## Y2Ni4ZnAs3 [P-4m2, #115], neutral Ni vacancy (site 1 of 3), 30-atom cell
r2SCAN results
mean outward shift of the defect site's first shell of neighbours: -0.025 Å
largest shift of a host atom: 0.069 Å